{"formula": "CeZnAsO", "sg": "#129", "xc": "r2SCAN meta-GGA", "magnetic moment at the Ce site [μB]": 0.92}
{"formula": "Mg3AsP", "sg": "#11", "xc": "r2SCAN+rVV10", "effective hole mass parallel to b [m0]": 0.41, "hole effective mass at 2° from [101] [m0]": 3.0, "hole effective mass at 21° from [10−1] [m0]": 4.9}
{"formula": "Ta4OTe9I4", "sg": "#15", "xc": "r2SCAN+rVV10 shifted to the HSE06 gap", "RI (long-wavelength limit)": 3.14, "clamped-ion dielectric permittivity ε(∞)": 9.83, "n at 589 nm": 3.94, "birefringence in the long-wavelength limit": 0.402, "birefringence Δn at 589 nm": 0.828, "direct optical absorption onset E_onset at 1 μm⁻¹ [eV]": 1.41}
{"formula": "CaCF", "sg": "#12", "xc": "r2SCAN meta-GGA", "average Bader volume of Ca [Å³]": 12.2, "average Bader volume of C [Å³]": 17.2, "average Bader volume of F [Å³]": 14.9}
{"formula": "Mg4IrBi", "sg": "#15", "xc": "r2SCAN meta-GGA", "bare intraband plasma frequency ħω_p [eV]": 2.54, "smallest principal Drude plasma energy ħω_p [eV]": 2.00, "first (lowest) plasmon energy [eV]": 11.22, "total solar absorptance of an opaque surface [%]": 52, "T_vis of a 10 nm film [%]": 31, "spectral extent of optical hyperbolicity [eV]": 0.00}
{"formula": "LaCuZr2N4", "sg": "#63", "xc": "r2SCAN meta-GGA", "hole mass parallel to the c-axis [m0]": 0.56, "mh* (∥ a) [m0]": 0.79, "effective hole mass parallel to b [m0]": 2.0}
{"formula": "Ca3Tm2UN6", "sg": "#12", "xc": "r2SCAN meta-GGA", "E_form [eV/atom]": -1.73}
{"formula": "Yb2AmSbO6", "sg": "P21/c", "xc": "r2SCAN meta-GGA", "cohesion energy [eV/atom]": 5.34, "calculated density [g/cm³]": 9.65, "spin-orbit-corrected formation energy per atom [eV/atom]": -2.745}
{"formula": "Ag5Au6Ga", "sg": "#71", "xc": "r2SCAN meta-GGA", "absorption cross section per particle volume (C_abs/V) for a small sphere immersed in water, 400 to 700 nm [μm²/μm³]": 30, "absorption cross section per particle volume (C_abs/V) for a small sphere immersed in water, 700 to 1350 nm [μm²/μm³]": 1.3}
{"formula": "SrCaMgGa", "sg": "#216", "xc": "r2SCAN meta-GGA", "reflectivity for light of wavelength 450 nm [%]": 68, "reflectivity for light of wavelength 550 nm [%]": 64, "reflectivity for light of wavelength 633 nm [%]": 61, "reflectivity for light of wavelength 650 nm [%]": 60}
{"formula": "HfZrSbP", "sg": "#164", "xc": "r2SCAN meta-GGA", "reflectance dip wavelength [nm]": 460, "minimum reflectance of the dip [%]": 42}
{"formula": "LaMg5Cu2", "sg": "Immm", "xc": "r2SCAN meta-GGA", "remark": "metallic, and in good metals electrons carry most of the heat", "Pugh's ratio B/G": 2.19, "compressional wave velocity [km/s]": 4.71, "transverse acoustic velocity [km/s]": 2.51, "average sound velocity [km/s]": 2.80, "Debye temp. [K]": 299, "minimum lattice thermal conductivity [W/(m K)]": 0.69}